Calculated properties

r²SCAN+rVV10 gives the reaction O-MoOCl3* + H2O → O-MoOCl2(OH)* + HCl (co-reactant's ligand exchange; following O-H* + MoOCl4 → O-MoOCl3* + HCl; the grafted Mo is bonded to one O of the surface) on OH-terminated α-cristobalite SiO2(101), 4.9 single SiOH/nm² (1.63 nm² cell) (remark: this method missed its lab check on barriers) an activation energy from the adsorbed state of 0.64 eV, a transition-state energy relative to the separated reactants of -0.32 eV, a barrier for the back reaction of the adsorbed products of 0.01 eV and an energetic span of the reaction path, desorption included (largest rise from any state to a later one) of 1.22 eV.

non-spin-polarized r²SCAN+rVV10//rev-vdW-DF2 predicts that the reaction AlH2* → AlH* + H* on RuAl(100) (remark: the same calculation in rev-vdW-DF2 missed its lab check; these minima needn't be the lowest) has a forward activation energy from the local minimum immediately preceding the transition state of 1.074 eV and an Ea,rev from the local minimum directly following the TS of 0.260 eV.

r²SCAN+rVV10 gives BuPO3H2 adsorbed on hydroxylated monoclinic HfO2(-111), with 2.3 terminal OH and 2.3 bridging OH per nm² (coverage 0.76 per nm², intact) (remark: at best metastable, as a reacted form is lower in r2SCAN+rVV10) a net Bader charge of the adsorbate of -0.03 e and a vacuum level shift ΔE_vac due to adsorption of -0.23 eV.

TASK on r²SCAN geometries gives ZnO (P63mc) with Be on 6.25% of the Zn sites (2.6×10²¹ cm⁻³) (periodic array of neutral dopants, at the undoped r2SCAN lattice, no spin-orbit coupling) (remark: not checked against measurements) a number of free charge carriers in the host bands per impurity atom of 0.00.

r²SCAN+rVV10 gives the reaction [C2H3O2]* + Hf(NMe2)4 → NMe2* + [C2H3O2]Hf(NMe2)3* (Hf(NMe2)4 = tetrakis(dimethylamido)hafnium) at a full inhibitor layer of acetic acid (bound by AcOH + OH* → C2H3O2* + H2O; 5.7 per nm²), less one molecule per cell, on wurtzite CoO(0001) with 5.7 bridging OH per nm² (a model of native cobalt oxide) (1.40 nm² cell) (remark: not checked against measurements; other bonds change too) an adsorbed-product state energy with respect to the isolated reactants of -0.30 eV.

r²SCAN predicts that an O atom (bonded to 2 Ga and 2 Zn; to 2 Ga and 1 Zn without the defect; 3.68 Å from the defect) at interstitial H (charge -1; as a hydroxyl; nearest metals Ga at 2.4 Å, Zn at 2.5 Å, Zn at 2.6 Å, In at 2.7 Å and In at 2.8 Å) in non-crystalline InGaZnO4 formed by cooling at 3 kelvin per picosecond (remark: not checked against measurements; a learned potential made the glass; metals trap two of the electrons, and in HSE06 such forms are almost never as stable as charge +1; includes a lasting rearrangement of the glass; without the cell's charged background, about 0.2 eV higher per unit of positive charge; with the core hole its sign may differ) has an initial-state chemical shift of the O 1s binding energy from its mean in the defect-free film of 0.44 eV and a ΔEB(O 1s, initial state) with respect to the same site in the defect-free cell of 0.42 eV.

transition-state theory on ωB97M-V//PBE0-D3(BJ) gives the gas-phase reaction HfCp2Cl2 + HF → HfCpFCl2 + CpH (remark: not checked against measurements; the barrier from the reactants' complex may be much higher) a log10(k_obs/s⁻¹) under pseudo-first-order conditions, 100 Pa co-reactant, 200 °C of -7.3, a log10(k_obs/s⁻¹) under pseudo-first-order conditions, 100 Pa co-reactant, 300 °C of -5.6 and a log10(k_obs/s⁻¹) under pseudo-first-order conditions, 100 Pa co-reactant, 400 °C of -4.4.

r²SCAN+rVV10 gives the tetragonal (P42/nmc) phase of Hf0.5Zr0.5O2 with cation-site Al on 12.5% of cation sites and anion-site F on 6.25% of anion sites (stress-free, one quasi-random Hf14Zr14Al4O60F4 cell) (remark: not checked against measurements; the tetragonal cell is distorted, and is tetragonal only on average) a BH of 177 GPa and a GH of 56 GPa.

HSE gives a Ge_Si-N_i pair in diamond cubic Si [Fd-3m] (charge 0, spin 1/2, about Cs symmetry, nucleus: Ge with 4 Si at 2.41 to 2.49 Å, part of the defect, 3.98 Å from the atom with the most spin) an atomic spin population (Voronoi partitioning) of 0.002 electrons, a Np↑ − Np↓ in the atom's PAW sphere of -0.001 electrons and a d contribution to the site's PAW-sphere spin magnetisation of 0.001 electrons.

GGA-PBEsol predicts that BaZrO3 in its perovskite form ((001) film at +1% biaxial strain, space group Fmmm) (remark: not checked against measurements; its symmetry isn't settled) has an energy of the strained cell relative to the stress-free cell of 13.8 meV per formula unit and an average in-plane stress (tensile positive) of 3.1 GPa.

HSE predicts that YPt2 [Fd-3m] (r2SCAN structure) has a mean Fermi velocity vF of 5.67 ×10⁵ m/s.

PBE0-D3(BJ)//ωB97X-D3(BJ) predicts that the gas-phase dissociative electron attachment e⁻ + IrH2Cl → IrHCl + H⁻ (remark: not checked against measurements) has a 0 K thermochemical limit for the reaction of 2.44 eV.

rev-vdW-DF2 gives the reaction Mo(CH2CHCH2)Cp(CO)2* → MoCp(CO)2* + CH2CHCH2* on Mo(110) precovered with 1.7 CH2CHCH2 per nm² (1.75 nm² cell) (remark: this method missed its lab check on clean surfaces' barriers) a transition-state level on the energy profile, with the gas-phase reactant as zero of -4.55 eV.

HSE06 on r²SCAN geometries gives heavily tin-doped 3C-SiC (F-43m) with 1.56% carbon-site substitution (7.6×10²⁰ cm⁻³) (periodic array of neutral dopants, at the undoped r2SCAN lattice, no spin-orbit coupling) (remark: not checked against measurements) a number of free charge carriers in the host bands per impurity atom of 0.00 and a computed Eg (undoped host) of 2.223 eV.

r²SCAN gives the Al vacancy on Al/Li-terminated L12 Al3Li(110) (top atoms shifted to the lowest form found in the cut's own cell) (remark: this method missed its lab check on pure metals' adatoms; this form of the face wouldn't be stable in equilibrium) a barrier height for migration along the [001] direction of 0.85 eV.

r²SCAN gives an ordered alloy with Sn on 1 of 2 Ge sites in Ge [Fd-3m] (neutral GeSn cell of symmetry F-43m, in shear on (111) along [11-2], other stresses relaxed) a volumetric strain at a shear strain of 1.4% of 0.0 %, a volumetric strain at a shear strain of 3.5% of 0.0 %, a volumetric strain at a shear strain of 7% of 0.0 %, a volumetric strain at a shear strain of 10.5% of -0.1 %, a volumetric strain at a shear strain of 14% of -0.2 % and a volumetric strain at a shear strain of 17.5% of -0.5 %.

rev-vdW-DF2 gives Al(N(CH3)2)(CH3) adsorbed on Al-terminated γ-TiAl(110) (remark: this method missed its lab check) a formation energy taking Al(s), CH4(g), NH3(g) and H2(g) as the reference states of 0.44 eV.

r²SCAN ΔSCF on r²SCAN+rVV10 geometries gives a Si atom (in C4H13NSi2; bonded to N and 3 C) of reacted SiMe3(NHSiMe3) (split into C4H13NSi2 (on Rh) and 2 × CH3 (on Rh)) on adsorbate-free Rh (111) facet (coverage 1.01 per nm²) (remark: its lab check passed, but had no case like this; other products may be lower; the hole is probably overscreened in this small cell) a Si 2p3/2 core-level binding energy (CLBE, Fermi-level reference, aligned to one measured peak) of 100.94 eV.

PBE0-D3(BJ)//ωB97X-D3(BJ) gives the gas-phase dissociative electron attachment e⁻ + GeMe3(OAc) → GeMe2(OAc) + CH3⁻ (remark: not checked against measurements) a 0 K thermochemical limit for the reaction of 3.46 eV.

HSE gives complex of one oxygen vacancy and 2 fluorine atoms near the a-SiO2/a-InGaZnO4 interface (0.3 Å into the amorphous SiO2 from interface 1) (remark: one site in one model; this method missed its lab check) a trap energy ET − EV for the +2/+1 transition, with respect to the a-InGaZnO4 valence band of 0.03 eV and a trap energy ET − EV for the +1/0 transition, with respect to the a-InGaZnO4 valence band of 0.77 eV.

transition-state theory on RPBE//r²SCAN+rVV10 predicts that the reaction Cl* + H* → HCl(g) (recombinative desorption) at two neighbouring rebonded atoms at a step's foot (Si-Cl and Ge-H) on otherwise Cl-terminated Si(001)-(2×1) with rebonded SB steps (4.73 nm² cell) (remark: r2SCAN+rVV10 missed its lab check on barriers; the products lie above the transition state; the saddle may be that of another motion) has a log10 k (k in s⁻¹) at 400 °C of -1.5, a log10 k (k in s⁻¹) at 600 °C of 2.1, a log10 k (k in s⁻¹) at 800 °C of 4.4 and a log10 k (k in s⁻¹) at 1000 °C of 6.0.

r²SCAN+rVV10 gives the reaction HCl(g) → Cl(surface) + 1/2 H2(g) on bare Pt(110) following chlorine adsorption, 13.8 × 10¹⁴ cm⁻² Cl added (0.87 nm² cell) (remark: this method missed its lab check; a rebuilt layer, which a real surface needn't reach; its electronic state is in doubt; r2SCAN+rVV10's magnetism here may be an artefact) a cumulative average reaction energy up to this coverage, starting from zero of -0.46 eV.

RPBE on rescaled PBEsol geometries gives a freestanding 0.56-nm-diameter nanowire oriented along the [111] direction of Co [Fm-3m] (14 atoms per repeat) (remark: not checked against measurements) a formation energy per atom relative to the parent bulk crystal at 0 K of 1.153 eV/atom and an excess energy per unit nominal surface area at 0 K of 2.35 J/m².

scalar-relativistic r²SCAN predicts that the He–Ca pair (neutral atoms, isolated) (lowest electronic state found, spin-unrestricted) has a ⟨S²⟩ at 3.25 Å of 0.00, a ⟨S²⟩ at 3.5 Å of 0.00 and a ⟨S²⟩ at 3.75 Å of 0.00.